Calculated properties

compound, symmetry, case, functional, result
ordered Sn₀.₈₇₅Si₀.₁₂₅O₂, "R-3, No. 148", -, r2SCANh, volume 10.4 Å³/atom
As2 Ba1 Co2 O8, "R-3, No. 148", "neutral missing O atom (VO), O-rich regime", DFT (r2SCAN), defect formation energy 2.30 eV
MgCdTeSe, R3m, -, r2SCAN+rVV10, volume 30.4 Å³/atom
Ge2 Se7 Sr3, "P2₁/c, No. 14", -, r2SCAN+rVV10, volume 27.6 Å³/atom